DFT results

La3Al4Ge2 (C2/m), Bi substituting for Ge, 1 in 6 by PET-OMAD-S (machine-learned potential) => substitution energy 0.75 eV
Mg2ScPd (Cmcm), Ti substituting for Sc, 1 in 6 by r²SCAN => substitution energy 1.21 eV
BaMnNiP<sub>2</sub> (I-4m2, tetragonal), manganese-site cadmium (Cd<sub>Mn</sub>), site fraction 1/5 by SevenNet-l3i5 (machine-learned potential) => substitution energy 1.42 eV
Sc<sub>2</sub>SiS (Cmcm, orthorhombic), silicon-site germanium (Ge<sub>Si</sub>), site fraction 1/8 by SevenNet-0 (machine-learned potential) => substitution energy 0.05 eV
full-Heusler HfNi<sub>2</sub>Sn, hafnium-site scandium (Sc<sub>Hf</sub>), site fraction 1/8 by HSE06 => substitution energy -0.34 eV
monoclinic LaNbO<sub>4</sub>, niobium-site hafnium (Hf<sub>Nb</sub>), site fraction 1/4 by r²SCAN (remark: doubtful) => substitution energy 1.00 eV
6H-SiC, silicon-site chromium (Cr<sub>Si</sub>) (site 3 of 3), site fraction 1/24 by r2SCAN+rVV10 => substitution energy 2.49 eV
InP, indium-site ruthenium (Ru<sub>In</sub>), site fraction 1/16 by r2SCAN+rVV10 => substitution energy 1.88 eV
spinel ZnGa2O4 (Fd-3m), Nb substituting for Zn, 1 in 4 by WC (remark: doubtful: it includes the strain energy of another functional's geometry) => substitution energy 2.17 eV
alpha-YSF (P4/nmm, tetragonal), sulfur-site arsenic (As<sub>S</sub>), site fraction 1/8 by LDA (remark: doubtful: it includes the strain energy of another functional's geometry) => substitution energy 3.67 eV
InAlAs<sub>2</sub> (P3m1, trigonal), aluminum-site silicon (Si<sub>Al</sub>), site fraction 1/9 by PBEsol (remark: doubtful) => substitution energy 1.53 eV
Li2SO4 (Cmcm), N substituting for O (2-fold site), 1 in 24 by MACE-MPA-0+D3(BJ) (machine-learned potential) => substitution energy 4.90 eV
ScHfRuCo (P4mm), Nb substituting for Hf, 1 in 8 by r²SCAN => substitution energy 0.72 eV
Pt2Te (C2/m), Pb substituting for Pt (8-fold site), 1 in 24 by PET-OMAD-S (machine-learned potential) => substitution energy 0.51 eV
Ba2AgZn3Sb4 (C222), Sn substituting for Sb (site 1 of 3), 1 in 12 by HSE06 => substitution energy 0.22 eV
InNbO<sub>4</sub> (P2/c, monoclinic), niobium-site molybdenum (Mo<sub>Nb</sub>), site fraction 1/4 by PBEsol => substitution energy 3.22 eV
ZrPdSi (Pnma, orthorhombic), zirconium-site yttrium (Y<sub>Zr</sub>), site fraction 1/8 by r2SCAN+D3(BJ) => substitution energy 0.38 eV
La<sub>6</sub>PtSe<sub>5</sub> (C2/m, monoclinic), lanthanum-site strontium (Sr<sub>La</sub>) (site 1 of 2), site fraction 1/18 by HSE06 => substitution energy 0.45 eV
Cu2HgSnSeTe3 (Cm), As substituting for Se, 1 in 4 by PET-MAD-S 1.6 (machine-learned potential) => substitution energy 0.78 eV
AgCuF<sub>6</sub> (R-3, rhombohedral), copper-site gold (Au<sub>Cu</sub>), site fraction 1/4 by SCAN+rVV10 (remark: doubtful: it includes the strain energy of another functional's geometry) => substitution energy -1.30 eV
3R-CuInO<sub>2</sub>, copper-site ruthenium (Ru<sub>Cu</sub>), site fraction 1/7 by HSE06 => substitution energy 2.37 eV
LaY<sub>5</sub>Bi<sub>6</sub> (C2/m, monoclinic), bismuth-site tellurium (Te<sub>Bi</sub>) (site 2 of 2), site fraction 1/18 by MS1 (remark: doubtful: it includes the strain energy of another functional's geometry) => substitution energy -1.12 eV
InGa2AlAs4 (P-42m), Sn substituting for In, 1 in 4 by LDA (remark: doubtful: it includes the strain energy of another functional's geometry) => substitution energy 1.03 eV
tau4-FeAl<sub>3</sub>Si<sub>2</sub> (Pbcn, orthorhombic), silicon-site antimony (Sb<sub>Si</sub>), site fraction 1/8 by r2SCAN+rVV10 => substitution energy 0.81 eV
HfPdIn (P31m, trigonal), indium-site tin (Sn<sub>In</sub>), site fraction 1/9 by PBEsol => substitution energy -0.25 eV
ZrIrSn (P-62c, hexagonal), iridium-site gold (Au<sub>Ir</sub>) (10-fold site), site fraction 1/12 by PBEsol => substitution energy 0.35 eV
BaTaRuAs<sub>2</sub> (I-4m2, tetragonal), arsenic-site aluminum (Al<sub>As</sub>), site fraction 1/10 by r2SCAN+SOC (remark: doubtful: it includes the strain energy of another functional's geometry) => substitution energy 1.87 eV
G-phase Ti<sub>6</sub>Ni<sub>7</sub>Al<sub>16</sub>, aluminum-site cadmium (Cd<sub>Al</sub>) (12-fold site), site fraction 1/16 by PET-OMat-S (machine-learned potential) => substitution energy 1.70 eV
ScRh6P4 (P-6), Ag substituting for Rh (11-fold site), 1 in 18 by r2SCAN+SOC (remark: doubtful: it includes the strain energy of another functional's geometry) => substitution energy 1.91 eV
HfIrCuAl (F-43m, cubic), hafnium-site zirconium (Zr<sub>Hf</sub>), site fraction 1/8 by BLYP (remark: doubtful: it includes the strain energy of another functional's geometry) => substitution energy 0.04 eV
LaPtPdIn (P-6m2, hexagonal), platinum-site nickel (Ni<sub>Pt</sub>), site fraction 1/8 by r2SCAN+rVV10 => substitution energy 1.46 eV
NbRhCu<sub>4</sub> (F-43m, cubic), rhodium-site iron (Fe<sub>Rh</sub>), site fraction 1/4 by vdW-DF2 (remark: doubtful: it includes the strain energy of another functional's geometry) => substitution energy 1.31 eV